Computed values

Fm-3m KBr(110) on Fddd Sc2Te3(001) by r2SCAN+rVV10 => work of separation per unit area 0.457 J/m², shortest distance across the interface 2.70 Å, potential step due to the interface dipole -1.59 eV
CaSe(100) with a NbP(101) overlayer, lattice match 2 by r2SCAN+rVV10 (remark: this method failed a lab check: work of separation) => work of separation per unit area 0.679 J/m²
P31c Si3N4(10-10) on I-42d CuAlS2(101) by r2SCAN+rVV10 => work of separation per unit area 1.23 J/m², shortest distance across the interface 1.83 Å, potential step due to the interface dipole 0.0511 eV
AgCoO2(10-10) with a MnO2(110) overlayer by r2SCAN+rVV10 => work of separation per unit area 0.849 J/m², shortest distance across the interface 2.43 Å, potential step due to the interface dipole 2.04 eV
PdS(001) with a BaZrO3(100) overlayer by r2SCAN+rVV10 => work of separation per unit area 1.21 J/m², shortest distance across the interface 2.09 Å, potential step due to the interface dipole -1.22 eV
Ag2GeS3(110) with a monoclinic HfO2(11-1) overlayer, lattice match 2 by r2SCAN+rVV10 => work of separation per unit area 0.959 J/m², shortest distance across the interface 1.80 Å, potential step due to the interface dipole -0.520 eV
Te(10-10) with a hexagonal CdS(10-10) overlayer by r2SCAN+rVV10 => work of separation per unit area 0.275 J/m², shortest distance across the interface 2.89 Å, potential step due to the interface dipole 0.735 eV
AgGaS2(101) with a SrF2(110) overlayer by r2SCAN+rVV10 => work of separation per unit area 0.484 J/m², shortest distance across the interface 1.89 Å, potential step due to the interface dipole -1.33 eV
Te2O5(001) with a monoclinic HfO2(10-1) overlayer by r2SCAN+rVV10 => work of separation per unit area 1.29 J/m², shortest distance across the interface 1.94 Å, potential step due to the interface dipole -1.35 eV
LuS(100) with a Rh(100) overlayer by r2SCAN+rVV10 => work of separation per unit area 3.71 J/m², shortest distance across the interface 2.87 Å, contact potential difference (CPD) 2.78 eV
Fm-3m Rh(100) on P63/m Nb3Te4(11-20), fit 3 by r2SCAN+rVV10 => work of separation per unit area 2.45 J/m², shortest distance across the interface 2.46 Å, contact potential difference (CPD) 0.659 eV
Pm-3m ScAl3(100) on P42/mnm ZnF2(110) by r2SCAN+rVV10 (remark: this method failed a lab check: work of separation) => work of separation per unit area 1.05 J/m²
P212121 As2O5(100) on Fm-3m SnF3(100) by r2SCAN+rVV10 => work of separation per unit area 0.869 J/m², shortest distance across the interface 2.02 Å, potential step due to the interface dipole 0.423 eV
NbPd3(001) with a δ-NbN(100) overlayer by r2SCAN+rVV10 => work of separation per unit area 3.10 J/m², shortest distance across the interface 2.07 Å, contact potential difference (CPD) -1.50 eV
P6/mmm ScB2(11-20) on Fm-3m MgS(100) by r2SCAN+rVV10 (remark: this method failed a lab check: work of separation) => work of separation per unit area 1.35 J/m²
MgBr2(0001) with a cubic ZnS(111)A overlayer by r2SCAN+rVV10 => work of separation per unit area 0.129 J/m², shortest distance across the interface 3.53 Å, potential step due to the interface dipole 0.0559 eV
cubic ZnS(110) with a BeSe(110) overlayer by r2SCAN+rVV10 => work of separation per unit area 1.44 J/m², shortest distance across the interface 2.09 Å, potential step due to the interface dipole 0.182 eV
rhombohedral Ga2O3(0001) with a SrCl2(111) overlayer by r2SCAN+rVV10 => work of separation per unit area 0.964 J/m², shortest distance across the interface 2.25 Å, potential step due to the interface dipole 1.28 eV
BeS(110) with a MgF2(100) overlayer by r2SCAN+rVV10 => work of separation per unit area 0.724 J/m², shortest distance across the interface 1.53 Å, potential step due to the interface dipole -0.774 eV
Fm-3m CaO(100) on R-3m B(11-20) by r2SCAN+rVV10 => work of separation per unit area 1.52 J/m², shortest distance across the interface 1.36 Å, potential step due to the interface dipole -2.54 eV
Ba3P4(110) with a MgO(100) overlayer by r2SCAN+rVV10 => work of separation per unit area 0.452 J/m², shortest distance across the interface 2.77 Å, potential step due to the interface dipole 0.0207 eV
hexagonal BN(0001) with an AuSn(10-11) overlayer, lattice match 2 by r2SCAN+rVV10 (remark: this method failed a lab check: work of separation) => work of separation per unit area 0.402 J/m²
As2O5(100) with a Cs2PtC2(10-10) overlayer by r2SCAN+rVV10 => work of separation per unit area 1.21 J/m², shortest distance across the interface 2.71 Å, potential step due to the interface dipole -5.88 eV
Fm-3m RbBr(100) on P-3m1 BaMg2Bi2(10-11) by r2SCAN+rVV10 => work of separation per unit area 0.384 J/m², shortest distance across the interface 2.84 Å, potential step due to the interface dipole -1.51 eV